Hf<sub>3</sub>Pt<sub>5</sub> in No. 55
functional: PBEsol
formation energy: -1.0 eV/atom

Ag<sub>2</sub>CdSiSTe<sub>3</sub> in No. 1, P1 ordering, 50% unlike pairs
functional: PET-MAD-S 1.6 (machine-learned potential)
formation energy: -0.3 eV/atom

InGa<sub>5</sub>P<sub>6</sub> in No. 25
functional: r2SCAN
remark: doubtful: it includes the strain energy of another functional's geometry
formation energy: -0.5 eV/atom

PbGeAs<sub>2</sub> in No. 115
functional: PBEsol
formation energy: 0.2 eV/atom